When an O atom (bonded to 2 In and 1 Ga; to 3 In and 1 Ga without the defect; 3.22 Å from the defect) at an O vacancy holding two H (charge +2; as one H on metal and a hydroxyl; the missing O was bonded to 2 In and 1 Ga; nearest metals Ga at 1.8 Å, In at 2.4 Å, Zn at 2.9 Å, In at 3.0 Å and In at 3.7 Å) in melt-quenched amorphous InGaZnO₄ (quench rate 270 K/ps) is calculated with LAK on r2SCAN geometries (remark: such values missed their lab check; a learned potential made the glass), the C_Q(¹⁷O) is 3.83 MHz.